Simulation summary

| compound | system | method | remark | shortest Cl-Co distance from the solute [Å] | shortest Cl-Si distance from the solute [Å] | shortest Cl-Ti distance from the solute [Å] | shortest Cl-N distance from the solute [Å] | q_Bader of the Cl solute [e] | Voronoi cell volume of the Cl solute [Å3] |
|---|---|---|---|---|---|---|---|---|---|
| Cl substituting for Co at the coincidence interface of B20 CoSi(001) with TiN(001) | most stable site, one solute atom per 0.77 nm², matched at 4:9 surface cells, rotated by 0°, TiN strained by -2.4% and -2.4% | r2SCAN meta-GGA | an idealized interface, with no sites tried inside the TiN; r2SCAN probably overstates its magnetism; the host has moments that may be an artifact; the interface was relaxed in a higher electronic state | 2.16 | 2.23 | 2.30 | 2.82 | -0.81 | 15.2 |